Relaxed structures from a DFT study of LiF (Fm-3m); in shear on (110) along [1-10]

They can include metastable forms, forms that only their symmetry keeps from distorting, and reference structures, such as a clean host or a free molecule. Many lattices were held, and may come from another functional.

The crystal (LiF), relaxed in r2SCAN with its shear strain held at 1.4% and its other strains free:
{"group": "Fmmm", "cell": {"a": 3.962, "b": 3.989, "c": 4.018}, "sites": [["F", "4b", 0, 0, 0.5], ["Li", "4a", 0, 0, 0]]}

The crystal (LiF), relaxed in r2SCAN with its shear strain held at 3.5% and its other strains free:
{"group": "C2/m", "cell": {"a": 3.924, "b": 3.988, "c": 2.823, "beta": 133.97}, "sites": [["F", "2b", 0, 0.5, 0], ["Li", "2a", 0, 0, 0]]}

The crystal (LiF), relaxed in r2SCAN with its shear strain held at 7% and its other strains free:
{"group": "C2/m", "cell": {"a": 3.869, "b": 3.983, "c": 2.831, "beta": 132.9}, "sites": [["F", "2b", 0, 0.5, 0], ["Li", "2a", 0, 0, 0]]}

The crystal (LiF), relaxed in r2SCAN with its shear strain held at 10.5% and its other strains free:
{"group": "C2/m", "cell": {"a": 3.825, "b": 3.975, "c": 2.845, "beta": 131.79}, "sites": [["F", "2b", 0, 0.5, 0], ["Li", "2a", 0, 0, 0]]}

The crystal (LiF), relaxed in r2SCAN with its shear strain held at 14% and its other strains free:
{"group": "C2/m", "cell": {"a": 3.791, "b": 3.963, "c": 2.864, "beta": 130.65}, "sites": [["F", "2b", 0, 0.5, 0], ["Li", "2a", 0, 0, 0]]}

The crystal (LiF), relaxed in r2SCAN with its shear strain held at 17.5% and its other strains free:
{"group": "C2/m", "cell": {"a": 3.761, "b": 3.951, "c": 2.886, "beta": 129.49}, "sites": [["F", "2b", 0, 0.5, 0], ["Li", "2a", 0, 0, 0]]}

The crystal (LiF), relaxed in r2SCAN with its shear strain held at 21% and its other strains free:
{"group": "C2/m", "cell": {"a": 3.742, "b": 3.938, "c": 2.911, "beta": 128.3}, "sites": [["F", "2b", 0, 0.5, 0], ["Li", "2a", 0, 0, 0]]}

The crystal (LiF), relaxed in r2SCAN with its shear strain held at 24.5% and its other strains free:
{"group": "C2/m", "cell": {"a": 3.727, "b": 3.925, "c": 2.937, "beta": 127.06}, "sites": [["F", "2b", 0, 0.5, 0], ["Li", "2a", 0, 0, 0]]}

The crystal (LiF), relaxed in r2SCAN with its shear strain held at 31.5% and its other strains free:
{"group": "C2/m", "cell": {"a": 3.711, "b": 3.899, "c": 2.992, "beta": 124.52}, "sites": [["F", "2b", 0, 0.5, 0], ["Li", "2a", 0, 0, 0]]}

The crystal (LiF), relaxed in r2SCAN with its shear strain held at 28% and its other strains free:
{"group": "C2/m", "cell": {"a": 3.715, "b": 3.913, "c": 2.964, "beta": 125.81}, "sites": [["F", "2b", 0, 0.5, 0], ["Li", "2a", 0, 0, 0]]}

The crystal (LiF), relaxed in PBEsol with its shear strain held at 1.4% and its other strains free:
{"group": "Fmmm", "cell": {"a": 3.981, "b": 4.009, "c": 4.037}, "sites": [["F", "4b", 0, 0, 0.5], ["Li", "4a", 0, 0, 0]]}

The crystal (LiF), relaxed in PBEsol with its shear strain held at 3.5% and its other strains free:
{"group": "C2/m", "cell": {"a": 3.944, "b": 4.007, "c": 2.837, "beta": 133.97}, "sites": [["F", "2b", 0, 0.5, 0], ["Li", "2a", 0, 0, 0]]}

The crystal (LiF), relaxed in PBEsol with its shear strain held at 7% and its other strains free:
{"group": "C2/m", "cell": {"a": 3.889, "b": 4.001, "c": 2.846, "beta": 132.91}, "sites": [["F", "2b", 0, 0.5, 0], ["Li", "2a", 0, 0, 0]]}

The crystal (LiF), relaxed in PBEsol with its shear strain held at 10.5% and its other strains free:
{"group": "C2/m", "cell": {"a": 3.845, "b": 3.993, "c": 2.861, "beta": 131.81}, "sites": [["F", "2b", 0, 0.5, 0], ["Li", "2a", 0, 0, 0]]}

The crystal (LiF), relaxed in PBEsol with its shear strain held at 14% and its other strains free:
{"group": "C2/m", "cell": {"a": 3.809, "b": 3.982, "c": 2.879, "beta": 130.67}, "sites": [["F", "2b", 0, 0.5, 0], ["Li", "2a", 0, 0, 0]]}

The crystal (LiF), relaxed in PBEsol with its shear strain held at 17.5% and its other strains free:
{"group": "C2/m", "cell": {"a": 3.781, "b": 3.97, "c": 2.902, "beta": 129.53}, "sites": [["F", "2b", 0, 0.5, 0], ["Li", "2a", 0, 0, 0]]}

The crystal (LiF), relaxed in PBEsol with its shear strain held at 21% and its other strains free:
{"group": "C2/m", "cell": {"a": 3.761, "b": 3.955, "c": 2.928, "beta": 128.34}, "sites": [["F", "2b", 0, 0.5, 0], ["Li", "2a", 0, 0, 0]]}

The crystal (LiF), relaxed in PBEsol with its shear strain held at 28% and its other strains free:
{"group": "C2/m", "cell": {"a": 3.734, "b": 3.927, "c": 2.987, "beta": 125.96}, "sites": [["F", "2b", 0, 0.5, 0], ["Li", "2a", 0, 0, 0]]}

The crystal (LiF), relaxed in PBEsol with its shear strain held at 31.5% and its other strains free:
{"group": "C2/m", "cell": {"a": 3.728, "b": 3.912, "c": 3.019, "beta": 124.77}, "sites": [["F", "2b", 0, 0.5, 0], ["Li", "2a", 0, 0, 0]]}

The crystal (LiF), relaxed in PBEsol with its shear strain held at 24.5% and its other strains free:
{"group": "C2/m", "cell": {"a": 3.744, "b": 3.941, "c": 2.956, "beta": 127.16}, "sites": [["F", "2b", 0, 0.5, 0], ["Li", "2a", 0, 0, 0]]}

The crystal (LiF), relaxed in RPBE with its shear strain held at 1.4% and its other strains free:
{"group": "Fmmm", "cell": {"a": 4.123, "b": 4.152, "c": 4.181}, "sites": [["F", "4b", 0, 0, 0.5], ["Li", "4a", 0, 0, 0]]}

The crystal (LiF), relaxed in RPBE with its shear strain held at 3.5% and its other strains free:
{"group": "C2/m", "cell": {"a": 4.085, "b": 4.15, "c": 2.94, "beta": 133.99}, "sites": [["F", "2b", 0, 0.5, 0], ["Li", "2a", 0, 0, 0]]}

The crystal (LiF), relaxed in RPBE with its shear strain held at 7% and its other strains free:
{"group": "C2/m", "cell": {"a": 4.029, "b": 4.14, "c": 2.951, "beta": 132.94}, "sites": [["F", "2b", 0, 0.5, 0], ["Li", "2a", 0, 0, 0]]}

The crystal (LiF), relaxed in RPBE with its shear strain held at 10.5% and its other strains free:
{"group": "C2/m", "cell": {"a": 3.984, "b": 4.128, "c": 2.968, "beta": 131.89}, "sites": [["F", "2b", 0, 0.5, 0], ["Li", "2a", 0, 0, 0]]}

The crystal (LiF), relaxed in RPBE with its shear strain held at 14% and its other strains free:
{"group": "C2/m", "cell": {"a": 3.948, "b": 4.112, "c": 2.993, "beta": 130.84}, "sites": [["F", "2b", 0, 0.5, 0], ["Li", "2a", 0, 0, 0]]}

The crystal (LiF), relaxed in RPBE with its shear strain held at 17.5% and its other strains free:
{"group": "C2/m", "cell": {"a": 3.921, "b": 4.094, "c": 3.023, "beta": 129.79}, "sites": [["F", "2b", 0, 0.5, 0], ["Li", "2a", 0, 0, 0]]}

The crystal (LiF), relaxed in RPBE with its shear strain held at 19.25% and its other strains free:
{"group": "C2/m", "cell": {"a": 3.91, "b": 4.084, "c": 3.04, "beta": 129.27}, "sites": [["F", "2b", 0, 0.5, 0], ["Li", "2a", 0, 0, 0]]}

The crystal (LiF), relaxed in RPBE with its shear strain held at 20.12% and its other strains free:
{"group": "C2/m", "cell": {"a": 3.905, "b": 4.079, "c": 3.049, "beta": 129.01}, "sites": [["F", "2b", 0, 0.5, 0], ["Li", "2a", 0, 0, 0]]}

The crystal (LiF), relaxed in RPBE with its shear strain held at 24.5% and its other strains free:
{"group": "C2/m", "cell": {"a": 3.887, "b": 4.054, "c": 3.098, "beta": 127.73}, "sites": [["F", "2b", 0, 0.5, 0], ["Li", "2a", 0, 0, 0]]}

The crystal (LiF), relaxed in RPBE with its shear strain held at 28% and its other strains free:
{"group": "C2/m", "cell": {"a": 3.877, "b": 4.034, "c": 3.141, "beta": 126.73}, "sites": [["F", "2b", 0, 0.5, 0], ["Li", "2a", 0, 0, 0]]}

The crystal (LiF), relaxed in RPBE with its shear strain held at 21% and its other strains free:
{"group": "C2/m", "cell": {"a": 3.901, "b": 4.074, "c": 3.058, "beta": 128.74}, "sites": [["F", "2b", 0, 0.5, 0], ["Li", "2a", 0, 0, 0]]}
